Simulation summary

crystal; symmetry; system; measured; method; remark; result
Cu2 Mo1 Se4; P-42m; As atom occupying a Se lattice site (AsSe); -; r²SCAN+rVV10 with HSE06 band edges; -; "ZPL position for hole capture by a center of charge -1 0.88 eV; relaxation energy for hole capture in charge state -1 0.08 eV; photoluminescence peak energy for radiative recombination of a valence-band hole with the defect in charge state -1 0.80 eV; full width at half maximum of the emission band at 300 K for hole capture at charge -1 0.16 eV"
Se4 Sn5(001) slab; P2_1/c; top layer Sn, then Se, from the bulk band edges; -; HSE06; -; CBM depth below vacuum 4.5 eV
Sr2CaWO6; P21/c; neutral O vacancy, site 4e at 0.36 0.03 0.27, O-rich; -; r2SCAN; -; formation energy E_f 6.4 eV
Al1 O4 W1; C2/m; -; density 7.69 g/cm³ (single crystal); r2SCAN; -; "energy above the hull (EAH) 0.0 meV per atom; cohesive energy (E_coh) 6.53 eV per atom; mass per unit volume 7.69 g/cc; formation energy E_f calculated with spin–orbit coupling (SOC) -2.697 eV per atom"
alpha-BaCu2Se2; -; Br atom occupying a Se lattice site (BrSe), 4c site at fractional coordinates (0.34, 0.25, 0.46), growth optimized for forming this defect; -; r²SCAN with HSE06 band edges; further charges may be stable; formation energy with the Fermi level at midgap 1.79 eV
half-Heusler VRuSb(110) slab; F-43m; top layer VRuSb, then VRuSb; -; r2SCAN; -; "occupied surface-state energy referenced to the valence band top 0.10 eV; depth of empty surface states below the conduction band minimum 0.16 eV; isotropic surface stress f (tensile positive) 2.2 N/m"
Hf1 Sb1 Sc1(101) slab; P4/nmm; top layer Sb, then Hf; -; r2SCAN; -; work function φ 4.2 eV
luzonite-type Ga0.75Al0.25As; -; Mg atom occupying an Al lattice site (MgAl); -; DD-RSH-CAM; -; "trap level E_t − E_v (0/-1) 0.04 eV; trap depth E_c − E_t (0/-1) 1.80 eV"
O4 Sn1 V1(110) slab; Cmmm; top layer O, then V, from the bulk band edges; -; HSE06; -; CBM depth below vacuum 5.2 eV
Na1 Rb1 S1; P4/nmm; interstitial S (S_i); -; r²SCAN+rVV10 with HSE06 band edges; -; full width at half maximum of the emission band at 300 K for hole capture at charge -2 0.66 eV
Bi2 F2 O9 Rb2 Se3; Cm; Rb vacancy diffusion, ion charge: 1, path: the easiest; -; r²SCAN on a learned potential's paths; -; activation energy for migration 0.91 eV
Al2 C1 Nb3; P4_132; neutral C vacancy defect (VC), C-rich limit; -; r2SCAN; -; "formation energy of the unrelaxed defect 2.07 eV; net moment change 0.0 Bohr magnetons"
Cu1 Se2 Y1; C2/m; Ni atom occupying a Cu lattice site (NiCu); -; r²SCAN with HSE06 band edges; -; full width at half maximum of the emission band at 300 K for hole capture at charge -1 0.26 eV
alpha-quartz GeO2; P3121; Si on Ge's site next to Y on Ge's site; -; PBE0; "Si_Ge–Y_Ge can rearrange into a lower defect; the host may rearrange around Si_Ge–Y_Ge(+1)"; trap level E_t − E_v (+1/0) 1.51 eV
B2 Co5 Ti3(110) slab; P4/mbm; top layer half a layer of Ti, then TiCo2; -; r2SCAN; -; isotropic surface stress f (tensile positive) 2.9 N/m
wurtz-stannite Cu2CdSiS4; -; self-localized hole; -; r2SCAN; no self-trapped carrier was found; polaron stabilization energy 0.00 eV